Computed values

With PBE0, we obtain for monoclinic Ga₆Al₅InAs₃Sb₉ in Cm (remark: doubtful: it includes the strain energy of another functional's geometry) a Ga₂Al₂AsSb₃–Ga₂In₂AsSb₃ mixing energy (R3m endmembers as reference) of -4.873 meV/atom.